Simulation summary

amorphous HfO2 with 6.7 OH/nm², reaction O-H* + Hf(NMe2)4 → O-Hf(NMe2)3* + HNMe2 (Hf(NMe2)4 = tetrakis(dimethylamido)hafnium) at a full inhibitor layer of 1-hexyne (bound by BuCCH + OH* → C6H9* + H2O; 5.0 per nm²), in-plane cell area 1.19 nm², pressure of the gas 10 Pa / transition-state theory on ωB97M-V//r²SCAN+rVV10 (remark: not checked against measurements; from a constrained structure, not a true saddle; one patch of a glass that a learned potential made; with estimated vibrations) / base-10 logarithm of the unimolecular rate constant from the adsorbed state in s⁻¹ at 250 °C -40.3